Computed values

- MoO₂I₂(ads) on B-precovered Mo(110) with an B areal density of 23.2 × 10^14 cm⁻², surface cell area 1.12 nm²: r²SCAN+rVV10//rev-vdW-DF2 (remark: the same calculation in rev-vdW-DF2 missed its lab check on clean surfaces) E_ad (negative = bound) -1.74 eV
- Si, carbon–gold defect pair (CSi–AuSi), charge -1, C3v symmetry, local vibrational mode: the only one, 2-fold degenerate: PBEsol at r²SCAN's lattice harmonic vibrational frequency (64-site supercell, single k-point) 690 cm⁻¹